Simulation summary

With G0W0@ωB97X-D3(BJ)//ωB97X-D3(BJ), we obtain for gaseous GeMe(vinyl) (name: methyl(vinyl)germanium) (remark: not checked against measurements) an ionization energy of occupied level 8, counted from the highest, degenerate levels grouped of 22.2 eV and an ionization energy of occupied level 9, counted from the highest, degenerate levels grouped of 24.2 eV. Calculations on gaseous GaHBr2 (name: dibromohydridogallium) with G0W0@ωB97X-D3(BJ)//ωB97X-D3(BJ) (remark: not checked against measurements) yield an ionization energy of occupied level 8, counted from the highest, degenerate levels grouped of 24.0 eV, an ionization energy of occupied level 9, counted from the highest, degenerate levels grouped of 24.5 eV, an ionization energy of occupied level 10, counted from the highest, degenerate levels grouped of 27.8 eV and an ionization energy of occupied level 11, counted from the highest, degenerate levels grouped of 27.8 eV. Calculations on gaseous TeCl(NCO) (name: chloro(isocyanato)tellurium) with G0W0@ωB97X-D3(BJ)//ωB97X-D3(BJ) (remark: not checked against measurements) yield an ionization energy of occupied level 8, counted from the highest, degenerate levels grouped of 17.7 eV, an ionization energy of occupied level 9, counted from the highest, degenerate levels grouped of 21.2 eV, an ionization energy of occupied level 10, counted from the highest, degenerate levels grouped of 25.8 eV, an ionization energy of occupied level 11, counted from the highest, degenerate levels grouped of 29.2 eV and an ionization energy of occupied level 12, counted from the highest, degenerate levels grouped of 34.2 eV. With G0W0@ωB97X-D3(BJ)//ωB97X-D3(BJ), we obtain for gaseous SnH3(OiPr) (name: trihydrido(isopropoxo)tin) (remark: not checked against measurements) an ionization energy of occupied level 8, counted from the highest, degenerate levels grouped of 14.7 eV, an ionization energy of occupied level 9, counted from the highest, degenerate levels grouped of 15.3 eV, an ionization energy of occupied level 10, counted from the highest, degenerate levels grouped of 15.8 eV, an ionization energy of occupied level 11, counted from the highest, degenerate levels grouped of 17.5 eV, an ionization energy of occupied level 12, counted from the highest, degenerate levels grouped of 19.2 eV and an ionization energy of occupied level 13, counted from the highest, degenerate levels grouped of 22.4 eV. Calculations on gaseous InH2(NH2) (name: amidodihydridoindium) with G0W0@ωB97X-D3(BJ)//ωB97X-D3(BJ) (remark: not checked against measurements) yield an ionization energy of occupied level 8, counted from the highest, degenerate levels grouped of 26.1 eV.